compound & space group & method & result \\
\hline
CsLiOsO$_{4}$ & I$\bar{4}$ & DFT-PBEsol & elastic modulus C$_{33}$ 31.35 GPa; elastic modulus C$_{44}$ 4.02 GPa; Poisson's ratio (Hill) 0.318; longitudinal sound speed in the polycrystalline material 2.348 km s⁻¹; transverse elastic wave velocity in the polycrystal 1.214 km s⁻¹; Debye temperature Θ$_{D}$ from the average sound velocity 146.5 K \\
CaRuCoAs$_{2}$ & I$\bar{4}$m2 & DFT-PBEsol & elastic modulus C$_{33}$ 43.99 GPa; elastic modulus C$_{44}$ 39.82 GPa; directionally averaged bare plasma frequency 3.853 eV; ħω_p,ab 3.437 eV; free-carrier plasma energy in the c direction 4.574 eV; directionally averaged resistivity–mean free path product 15.64 10⁻¹⁶ Ω m² \\
TiIrGa5 & P4/mmm & DFT-PBEsol & elastic modulus C$_{33}$ 190.7 GPa; elastic modulus C$_{44}$ 45.72 GPa; Poisson's ratio (Hill) 0.346; longitudinal sound speed in the polycrystalline material 4.526 km s⁻¹; transverse elastic wave velocity in the polycrystal 2.198 km s⁻¹; Debye temperature Θ$_{D}$ from the average sound velocity 291.8 K \\
Y$_{2}$AuO$_{2}$ & I4/mmm & DFT-HSE06 & elastic modulus C$_{33}$ 143.6 GPa; elastic modulus C$_{44}$ 18.21 GPa; Poisson's ratio (Hill) 0.319; longitudinal sound speed in the polycrystalline material 4.279 km s⁻¹; transverse elastic wave velocity in the polycrystal 2.208 km s⁻¹; Debye temperature Θ$_{D}$ from the average sound velocity 281.6 K \\
LaPdGe2Si & I4mm & DFT-PBEsol & elastic modulus C$_{33}$ 151.7 GPa; elastic modulus C$_{44}$ 57.57 GPa; directionally averaged bare plasma frequency 4.764 eV; ħω_p,ab 5.460 eV; free-carrier plasma energy in the c direction 2.908 eV; directionally averaged resistivity–mean free path product 18.64 10⁻¹⁶ Ω m² \\
CaAuCuGe2 & I-4m2 & DFT-PBEsol & elastic modulus C$_{33}$ 153.9 GPa; directionally averaged bare plasma frequency 5.729 eV; ħω_p,ab 5.178 eV; free-carrier plasma energy in the c direction 6.697 eV; directionally averaged resistivity–mean free path product 13.30 10⁻¹⁶ Ω m²; product of resistivity and electron mean free path in the ab plane 15.89 10⁻¹⁶ Ω m² \\
SrSnSO$_{6}$ & P312 & DFT-HSE06 & elastic modulus C$_{33}$ 135.4 GPa; elastic modulus C$_{44}$ 42.24 GPa; Poisson's ratio (Hill) 0.296; longitudinal sound speed in the polycrystalline material 6.293 km s⁻¹; transverse elastic wave velocity in the polycrystal 3.389 km s⁻¹; Debye temperature Θ$_{D}$ from the average sound velocity 482.0 K \\
YVB4 & P6/mmm & DFT (LDA) & elastic modulus C$_{33}$ 444.4 GPa; elastic modulus C$_{44}$ 236.6 GPa; Poisson's ratio (Hill) 0.131; longitudinal sound speed in the polycrystalline material 9.958 km s⁻¹; transverse elastic wave velocity in the polycrystal 6.490 km s⁻¹; Debye temperature Θ$_{D}$ from the average sound velocity 1009 K \\